Task: estimate the r2SCAN meta-GGA result for InS (Pnnm).
Answer: NN In–S separation 2.53 angstrom

Task: estimate the r2SCAN meta-GGA result for K₂CuP₄O₁₂ (Cc).
Answer: NN P–O separation 1.47 angstrom, NN Cu–O separation 1.94 angstrom and NN K–O separation 2.64 angstrom

Q: What does r²SCAN+rVV10 give for KLi₂(OH)₃ (P2₁/m)?
A: The NN O–H separation is 0.96 angstrom, the NN Li–O separation is 1.88 angstrom and the NN K–O separation is 2.78 angstrom.

Q: What does r2SCAN meta-GGA give for SiP2O7 (P63/m)?
A: The NN P–O separation is 1.51 angstrom and the NN Si–O separation is 1.76 angstrom.

Task: estimate the r2SCAN meta-GGA result for ZnBeSe2 (P-4m2).
Answer: NN Be–Se separation 2.27 angstrom and NN Zn–Se separation 2.43 angstrom

Q: What does r²SCAN+rVV10 give for Ag₂PtF₆ (R3̄)?
A: The NN Pt–F separation is 1.95 angstrom and the NN Ag–F separation is 2.45 angstrom.

Q: What does r2SCAN meta-GGA give for olivine Mn₂GeS₄?
A: The NN Ge–S separation is 2.19 angstrom and the NN Mn–S separation is 2.51 angstrom.

Task: estimate the r²SCAN+rVV10 result for Cu₂ZnSnTe₂Se₂ (C2).
Answer: NN Cu–Se separation 2.40 angstrom, NN Zn–Se separation 2.47 angstrom, NN Cu–Te separation 2.55 angstrom and NN Sn–Se separation 2.60 angstrom

Q: What does r2SCAN meta-GGA give for KCuHfS₃ (Cmcm)?
A: The NN Cu–S separation is 2.27 angstrom, the NN Hf–S separation is 2.57 angstrom and the NN K–S separation is 3.17 angstrom.

Task: estimate the r2SCAN meta-GGA result for Cu₂Al₃ (P3̄m1).
Answer: NN Cu–Al separation 2.45 angstrom

Task: estimate the r2SCAN meta-GGA result for AlGeP (P3m1).
Answer: NN Al–P separation 2.36 angstrom, NN Ge–P separation 2.37 angstrom and distance between nearest germanium atoms 2.42 angstrom

Task: estimate the r²SCAN+rVV10 result for CuMnInTe₃ (Cm).
Answer: NN Cu–Te separation 2.56 angstrom, NN Mn–Te separation 2.70 angstrom and NN In–Te separation 2.77 angstrom

Q: What does r2SCAN meta-GGA give for NiP (Cmc2₁)?
A: The NN Ni–P separation is 2.25 angstrom.

Task: estimate the r2SCAN meta-GGA result for brannerite-type CdV₂O₆ (C2/m).
Answer: NN V–O separation 1.67 angstrom and NN Cd–O separation 2.23 angstrom

Task: estimate the r²SCAN+rVV10 result for Tm₂MgSe₄ (Fd3̄m).
Answer: NN Mg–Se separation 2.58 angstrom and NN Tm–Se separation 2.81 angstrom

Task: estimate the r²SCAN+rVV10 result for Pb6Se5 (C2/m).
Answer: NN Pb–Se separation 3.02 angstrom

Task: estimate the r²SCAN+U result for CoGe₂F₆ (C2/c).
Answer: NN Ge–F separation 1.86 angstrom and NN Co–F separation 2.03 angstrom

Q: What does r2SCAN meta-GGA give for orthorhombic Bi₄Ti₃O₁₂ (Aea2)?
A: The NN Ti–O separation is 1.76 angstrom and the NN Bi–O separation is 2.19 angstrom.

Task: estimate the r2SCAN meta-GGA result for chalcopyrite BeSiN₂.
Answer: NN Si–N separation 1.74 angstrom and NN Be–N separation 1.77 angstrom

Q: What does r2SCAN meta-GGA give for CdIn2GeN4 (I-42m)?
A: The NN Ge–N separation is 1.87 angstrom, the NN In–N separation is 2.16 angstrom and the NN Cd–N separation is 2.28 angstrom.

Q: What does r2SCAN meta-GGA give for BaSm₂PtO₅ (P4/mbm)?
A: The NN Pt–O separation is 2.01 angstrom, the NN Sm–O separation is 2.28 angstrom and the NN Ba–O separation is 2.96 angstrom.

Task: estimate the r²SCAN+rVV10 result for Sb₈S₉ (R3̄m).
Answer: NN Sb–S separation 2.67 angstrom and distance between nearest antimony atoms 2.83 angstrom

Task: estimate the r²SCAN+U result for FeTiTaO₆ (P4₂nm).
Answer: NN Ti–O separation 1.96 angstrom, NN Ta–O separation 1.97 angstrom and NN Fe–O separation 2.01 angstrom

Task: estimate the r²SCAN+rVV10 result for Sn(PF6)F (P1).
Answer: NN P–F separation 1.59 angstrom and NN Sn–F separation 2.14 angstrom